Simulation summary

When the (010) face of monoclinic CoFe intermetallic in P21/m, #11 (6.0 Å film) is calculated with MEAM (force field), the surface energy σ is 2.28 J/m².

We ran PBE on the (110) surface of Pt2AgZn in P4/mmm (8.1 Å film) and found that its surface energy σ is 1.37 J/m².